With PET-OMat-S (machine-learned potential), we obtain for TiNb2MoN4 (space group P2/m) a lowest q = 0 optical phonon frequency ν_opt (minus sign if imaginary) of 37.74 1/cm.